First-principles data

r2SCAN gives tetragonal NiRuAl2 in P4/mmm, tetragonal a bulk modulus K of 202 GPa.

r²SCAN+U gives CoGaTeO6 in P42nm a bulk modulus K of 228 GPa.

r²SCAN+rVV10 predicts that tetragonal La2Y2CSb2 in I4/mmm, tetragonal has a bulk modulus K of 71 GPa.

r2SCAN gives NbV4Mn5 in P4/mmm a bulk modulus K of 104 GPa.

r²SCAN+U gives monoclinic Sr3Co2IrO9 in C2, monoclinic a bulk modulus K of 150 GPa.

r²SCAN+rVV10 gives monoclinic CH3NH3AsO2·H2O in P21, monoclinic a bulk modulus K of 23 GPa.

r2SCAN gives orthorhombic La5YIn6 in Immm, orthorhombic a bulk modulus K of 53 GPa.

r2SCAN predicts that orthorhombic ErPdGe in Imm2, orthorhombic has a bulk modulus K of 113 GPa.

r2SCAN gives monoclinic MgPd5 in C2/m, monoclinic a bulk modulus K of 157 GPa.

r2SCAN gives orthorhombic ScMgZn3 in Cmcm, orthorhombic a bulk modulus K of 72 GPa.

r2SCAN predicts that tetragonal Pt6ZnSn in P4/mmm, tetragonal has a bulk modulus K of 228 GPa.

r2SCAN gives L12 Cu3Ag a bulk modulus K of 142 GPa.

r2SCAN gives CuMgP4O12 in C2/c a bulk modulus K of 67 GPa.

r2SCAN predicts that trigonal BaPdPt2Si2 in P-3m1, trigonal has a bulk modulus K of 109 GPa.

r2SCAN gives trigonal ordered Hf2BiAs0.5P0.5 in P-3m1, trigonal a bulk modulus K of 116 GPa.

r²SCAN+U predicts that BaNi(SeO4)2 in R-3 has a bulk modulus K of 55 GPa.